First-principles data

- BiTaN2S [P-6m2], neutral S-site vacancy (VS) (6-fold site), calculated in a cell of 30 atoms: r2SCAN density of states within about 0.4 eV of the Fermi level 0.189 states/eV per atom